DFT results

Formula	Symmetry	Method	Isotropic Eliashberg Tc [K]	experiment
CrB-type NbB	Cmcm	isotropic Eliashberg theory in PBEsol	0.0	superconducting temperature 8.25 K (Bf)
ThPd5	Cmmm	isotropic Eliashberg theory in PBEsol	0.0	-
ScNi2Si2	I4/mmm	isotropic Eliashberg theory in PBEsol	0.0	-
Zr3O	R-3c	isotropic Eliashberg theory in PBEsol	0.0	-